Computed values

Calculations on an O vacancy (2.0 Å into the monoclinic ZrO2(010) from the electrode's outer plane; nearest its centre are O at 0.9 Å, Zr at 2.1 Å and Ti at 2.2 Å) in a stack of monoclinic ZrO2(010) between TiN(001) electrodes with 5.5 more O per nm² with PBEsol on r²SCAN geometries (remark: atoms' shifts narrowly missed their lab check; one small model of the interface; includes a wider rearrangement of the stack; atoms move off their sites; the defect has rebonded away from its first site) yield a defect-induced Zr 3d core-level binding-energy shift without final-state effects, for an individual atom 2.7 Å from the defect centre of 0.04 eV, a defect-induced O 1s core-level binding-energy shift without final-state effects, for an individual atom 2.7 Å from the defect centre of 0.11 eV, a defect-induced N 1s core-level binding-energy shift without final-state effects, for an individual atom 2.8 Å from the defect centre of 0.15 eV, a defect-induced O 1s core-level binding-energy shift without final-state effects, for an individual atom 2.8 Å from the defect centre of 0.17 eV, a defect-induced Zr 3d core-level binding-energy shift without final-state effects, for an individual atom 2.8 Å from the defect centre of 0.33 eV and a defect-induced Ti 2p core-level binding-energy shift without final-state effects, for an individual atom 2.8 Å from the defect centre of -0.07 eV.